Calculated properties

La$_{3}$Ru$_{4}$Fe$_{4}$B$_{6}$ (space group #42)
functional: DFT (PBEsol)
average DOS within approximately ±0.4 eV of the Fermi level: 0.753 states/eV per atom
spin polarisation near the Fermi level: -25.95 %
largest on-site spin moment: 1.299 μ_B

AgInPBr (space group #10), at 6 GPa
functional: DFT-LDA
average DOS within approximately ±0.4 eV of the Fermi level: 0.274 states/eV per atom

W$_{5}$Ge$_{3}$Si$_{7}$ (space group #42), +0.75% biaxial strain in the (001) plane
functional: DFT (PBEsol)
average DOS within approximately ±0.4 eV of the Fermi level: 0.172 states/eV per atom

HfTiMo$_{2}$Si$_{8}$ (space group #6), +1.6% biaxial strain in the (100) plane
functional: DFT (PBEsol)
average DOS within approximately ±0.4 eV of the Fermi level: 0.430 states/eV per atom
elastic strain energy: 5.532 meV atom⁻¹
⟨σ$_{∥}$⟩ (tension positive): 3.796 GPa

Hf$_{3}$CN$_{2}$ (space group #12)
functional: LAK
average DOS within approximately ±0.4 eV of the Fermi level: 0.229 states/eV per atom

Pd$_{5}$In$_{3}$ (space group #55), +1% biaxial strain in the (010) plane
functional: DFT (PBE)
average DOS within approximately ±0.4 eV of the Fermi level: 0.353 states/eV per atom
elastic strain energy: 2.082 meV atom⁻¹
⟨σ$_{∥}$⟩ (tension positive): 1.760 GPa

CoNi$_{3}$Cu$_{8}$ (space group #221)
functional: DFT (PBE)
average DOS within approximately ±0.4 eV of the Fermi level: 0.878 states/eV per atom
spin polarisation near the Fermi level: -25.02 %
largest on-site spin moment: 1.625 μ_B

Sn$_{2}$Ge$_{3}$Si$_{7}$ (space group #8), +3% uniaxial strain along [001], other dimensions held
functional: DFT-LDA
average DOS within approximately ±0.4 eV of the Fermi level: 0.177 states/eV per atom

Si$_{11}$C (space group #6), +1% biaxial strain in the (001) plane
functional: DFT (PBEsol)
average DOS within approximately ±0.4 eV of the Fermi level: 0.070 states/eV per atom

Sb (space group #194)
functional: PBE+D3(BJ)
remark: doubtful
average DOS within approximately ±0.4 eV of the Fermi level: 0.455 states/eV per atom

Mn$_{2}$AsCl (space group #99), +1.2% biaxial strain in the (001) plane
functional: DFT-LDA
remark: doubtful
average DOS within approximately ±0.4 eV of the Fermi level: 0.415 states/eV per atom

NbTi2Mo3N6 (space group P3m1), at 5 GPa
functional: r2SCAN meta-GGA
average DOS within approximately ±0.4 eV of the Fermi level: 0.489 states/eV per atom

Pt$_{2}$Ni$_{5}$ (space group #166), no spin
functional: DFT (PBEsol)
remark: doubtful
average DOS within approximately ±0.4 eV of the Fermi level: 1.976 states/eV per atom

Mg$_{14}$ZnAl (space group #38)
functional: revTPSS
average DOS within approximately ±0.4 eV of the Fermi level: 0.372 states/eV per atom

Fe$_{3}$Mn$_{2}$Ni$_{7}$ (space group #47)
functional: DFT (PBE)
average DOS within approximately ±0.4 eV of the Fermi level: 1.025 states/eV per atom
spin polarisation near the Fermi level: -32.94 %
largest on-site spin moment: 3.162 μ_B

Ag$_{2}$Nb$_{3}$S$_{6}$Te (space group #38), -3% biaxial strain in the (001) plane
functional: r2SCAN meta-GGA
average DOS within approximately ±0.4 eV of the Fermi level: 0.348 states/eV per atom
elastic strain energy: 24.89 meV atom⁻¹
⟨σ$_{∥}$⟩ (tension positive): -7.016 GPa

WV$_{5}$N$_{6}$ (space group #12)
functional: DFT (PBE)
average DOS within approximately ±0.4 eV of the Fermi level: 0.446 states/eV per atom

AgMn3N (space group P-4m2, tetragonal), -0.5% (001) biaxial strain
functional: DFT (PBE)
average DOS within approximately ±0.4 eV of the Fermi level: 0.798 states/eV per atom
largest on-site spin moment: 3.165 μ_B
elastic strain energy: 0.578 meV atom⁻¹
⟨σ$_{∥}$⟩ (tension positive): -1.151 GPa
measured: unstrained AgMn3N (Pm-3m): ordered moment 3.1 μB (for Mn)

ZrCo$_{6}$Si$_{6}$ (space group #191)
functional: TPSS
average DOS within approximately ±0.4 eV of the Fermi level: 0.590 states/eV per atom

Ti$_{3}$Cu$_{2}$Al (space group #59), +2.4% uniaxial strain along [010]
functional: DFT (PBE)
average DOS within approximately ±0.4 eV of the Fermi level: 0.619 states/eV per atom

Lu$_{2}$Pt$_{8}$GaSb (space group #160)
functional: r²SCAN+rVV10
average DOS within approximately ±0.4 eV of the Fermi level: 0.395 states/eV per atom

TaSn$_{4}$S$_{9}$Se (space group #156)
functional: PBE+D3(BJ)
average DOS within approximately ±0.4 eV of the Fermi level: 0.153 states/eV per atom

ReMo3S8 (space group P-6m2, hexagonal), +1% (0001) biaxial strain
functional: PBE+D3(BJ)
average DOS within approximately ±0.4 eV of the Fermi level: 0.264 states/eV per atom
spin polarisation near the Fermi level: 17.21 %
elastic strain energy: 1.458 meV atom⁻¹
⟨σ$_{∥}$⟩ (tension positive): 1.871 GPa

La2Zn17 (space group R-3m)
functional: DFT-LDA
average DOS within approximately ±0.4 eV of the Fermi level: 0.261 states/eV per atom

TiTa$_{5}$Pt$_{6}$ (space group #10), at 12 GPa
functional: r2SCAN meta-GGA
average DOS within approximately ±0.4 eV of the Fermi level: 0.550 states/eV per atom

Zr7Co6 (space group R-3m)
functional: DFT (PBE)
average DOS within approximately ±0.4 eV of the Fermi level: 1.038 states/eV per atom

CrTiCN (space group #8)
functional: DFT-LDA
average DOS within approximately ±0.4 eV of the Fermi level: 0.538 states/eV per atom
largest on-site spin moment: 1.415 μ_B

AuIn (space group #156), -1% biaxial strain in the (0001) plane
functional: DFT (PBE)
average DOS within approximately ±0.4 eV of the Fermi level: 0.340 states/eV per atom
elastic strain energy: 0.454 meV atom⁻¹
⟨σ$_{∥}$⟩ (tension positive): -0.391 GPa

TaZr2C3 (space group P-6m2)
functional: DFT (PBEsol)
average DOS within approximately ±0.4 eV of the Fermi level: 0.250 states/eV per atom

NbWMo$_{2}$Se$_{8}$ (space group #156), at 8 GPa
functional: DFT-LDA
average DOS within approximately ±0.4 eV of the Fermi level: 0.211 states/eV per atom

WNb$_{3}$S$_{7}$Se (space group #156), -0.5% biaxial strain in the (0001) plane
functional: PBE+D3(BJ)
remark: doubtful
average DOS within approximately ±0.4 eV of the Fermi level: 0.531 states/eV per atom

Na$_{8}$InHg$_{3}$Pb$_{4}$ (space group #187), +3% biaxial strain in the (0001) plane, other dimensions held
functional: DFT (PBE)
average DOS within approximately ±0.4 eV of the Fermi level: 0.338 states/eV per atom
elastic strain energy: 10.03 meV atom⁻¹
⟨σ$_{∥}$⟩ (tension positive): 1.571 GPa